- near-interface O vacancy with incorporated NH in model 2 of the a-SiO2/a-InGaZnO4 stack, depth in a-SiO2 = 1.7 Å, relative to interface 1: hybrid DFT (HSE06) (remark: one site in one model; the passivant doesn't stay bonded at the defect; this method missed its lab check) a_iso (14N, atom with the most spin, q = +3) 36.3 MHz